{"formula": "Y4Cu3O4S4", "sg": "I-42m", "xc": "DFT-r2SCAN", "average Bader volume per Y atom [Å^3]": 13.2, "average Bader volume per Cu atom [Å^3]": 12.6, "average Bader volume per O atom [Å^3]": 12.3, "average Bader volume per S atom [Å^3]": 24.6}